Simulation summary

| Compound | Space group | System | measured | Functional | Remark | Result |
|---|---|---|---|---|---|---|
| HfZr₂N₃ | P-3m1, #164 | spin-orbit: if heavy | - | the Boltzmann equation for a metal (r²SCAN, scaled by Ziman's formula, with PBEsol's spin-orbit correction) | - | phonon-limited resistivity at 77 K from the Ziman formula (r2SCAN, including any spin-orbit correction) 1.91 μΩ-cm |
| MnN | F-43m, #216 | - | MnN (θ, tetragonally distorted rocksalt, I4/mmm): ordered moment = 3.3 μB (for Mn, 298 K, neutron powder diffraction) | DFT-r2SCAN | - | max. atomic moment 2.84 μ_B; magnetization 0.00 T; spin polarization ratio at the Fermi energy (absolute value) 0.00 %; magnetic energy difference ΔE = E_other − EFM (lowest-energy other order) -151 meV per magnetic atom |
| BaY₂F₈ | C2/m, #12 | (100) surface plane | - | DFT-r2SCAN | - | specific surface energy 0.56 J m⁻² |
| ordered Mg₀.₅Cd₀.₅S | P-4m2, #115 | - | - | HISS | - | calculated HISS band gap 3.65 eV; calculated smallest vertical gap relative to the band gap Eg, both from HISS 0.00 eV |
| GdCo₂B₂ | I4/mmm, #139 | - | - | DFT-r2SCAN | - | G 109 GPa; Young's modulus (Y) 264 GPa |
| SrAgIn₄ | Cmcm, #63 | - | - | DFT-r2SCAN | - | volume 25.9 Å^3/atom |
| TlAgCdTe₃ | Cm, #8 | - | - | DFT-r2SCAN | - | volumetric mass density 6.33 g/cc; formation energy with respect to competing phases 33 meV/atom; cohesive energy Ec 2.43 eV per atom |
| Sr₂Ag₅Cd₅ | Pmmm, #47 | - | - | DFT-r2SCAN | - | minimum over directions of the r2SCAN phonon-limited resistivity ρ at 300 K 9.31 μΩ-cm |
| LiSr₄B₃N₆ | Im-3m, #229 | - | - | r²SCAN+rVV10 | - | formation energy per atom -1.32 eV per atom |
| V₃Si₂O₈ | Pc, #7 | - | - | r²SCAN+U | - | max. atomic moment 1.94 μ_B; magnetization 0.00 T; magnetic energy difference ΔE = E_other − EFM (lowest-energy other order) -93 meV per magnetic atom |
| MnFe2Ge3 | Cmmm | - | - | DFT-r2SCAN | - | bulk modulus B 108 GPa |
| Ni₅SnSe₂ | I4/mmm, #139 | - | - | DFT-PBEsol | - | magnetic moment per atom 0.00 Bohr magnetons per atom |
| Sr₃GeO₅ | I4cm, #108 | - | - | DFT-r2SCAN | - | volume 14.8 Å^3/atom |
| TiAl₂Si | I4/mmm, #139 | - | - | DFT-r2SCAN | - | calculated energy gap 0.00 eV |
| FeAsS | P21/c | - | band gap = 0.78 eV | DFT-HSE06 | - | calculated energy gap 1.31 eV |
| Ag2HgSnTe4 | I-42m | - | - | Boltzmann equation in r²SCAN+rVV10 | without scattering by electrons | ratio of largest to smallest principal lattice thermal conductivity at 300 K from the phonon Boltzmann equation at the r²SCAN level 1.01; lattice contribution to the thermal conductivity along the least conducting axis at 300 K, calculated by solving the BTE with the r²SCAN functional 0.70 W m-1 K-1; direction-averaged lattice thermal conductivity κL at 300 K from dispersion-corrected r2SCAN 0.707 W m-1 K-1 |
| Y₄MgAg₃ | Pmmm, #47 | - | - | DFT-r2SCAN | - | clean-limit London penetration depth (r2SCAN, with any spin-orbit correction) 70 nm; ξ_clean (r²SCAN, incl. spin-orbit coupling correction, if any) 596 nm; r2SCAN λ⟨ω²⟩ with spin-orbit correction where applied 91 meV²; α²F-weighted log-average phonon energy from r2SCAN, including any correction for SOC 10.1 meV; depairing current density Jd of the defect-free crystal 3.5 MA/cm² |
| NbTe₄Br | P-1, #2 | - | - | DFT-HSE06 | - | calculated energy gap 0.85 eV |
| KAgNb₄P₂S₂₀ | P1, #1 | - | - | HSEsol | - | magnetic moment per atom 0.00 Bohr magnetons per atom |
| BaTa₄O₆ | P4/mmm, #123 | - | - | DFT-HSE06 | - | calculated energy gap 0.00 eV |
| Mn₃Al₂B₂ | Cmmm, #65 | - | - | DFT-r2SCAN | - | volumetric mass density 5.22 g/cc; formation energy with respect to competing phases 33 meV/atom; cohesive energy Ec 4.53 eV per atom; density of states at the Fermi energy 0.38 per eV per atom |
| Cd₆RhO₈ | Fm-3m, #225 | - | - | DFT-r2SCAN | - | magnetic moment per atom 0.07 Bohr magnetons per atom |
| Sc₆O | P-31m, #162 | - | - | DFT-r2SCAN | - | calculated energy gap 0.00 eV |
| Ti₄GaN₂ | Cmcm, #63 | - | - | isotropic Eliashberg theory in r²SCAN | - | isotropic Eliashberg Tc (r2SCAN) 0.0 K |
| Tb₂Mg | I4/mmm, #139 | (103) surface plane | - | DFT-r2SCAN | - | specific surface energy 0.96 J m⁻² |
| Li2SrNb2O7 | Cmcm | - | - | a fit to the RPA's screening (on r²SCAN's bands) | - | reciprocal screening length 1.37 Å⁻¹ |
| Pd₅Ag₄ | I4/mmm, #139 | (411) surface plane | - | DFT-r2SCAN | - | work function 4.75 eV |
| Ca₄Cu₃Ga | Pmm2, #25 | - | - | r²SCAN+rVV10, from the Fermi surface | - | average plasma frequency ωp 3.81 eV |
| ZnHPO4·H2O | P1 | (1-10) surface | - | r²SCAN+rVV10 | may be polar | specific surface energy 0.79 J m⁻² |
| TiV₂Mn | Immm, #71 | - | - | DFT-r2SCAN | - | magnetic moment per atom 0.00 Bohr magnetons per atom |
| TiTaN | P3m1, #156 | - | - | DFT-r2SCAN | with spin-orbit coupling | formation energy with respect to competing phases 41 meV/atom |
| BeB₂C₂ | Pmmn, #59 | - | - | TASK | - | calculated energy gap 0.43 eV |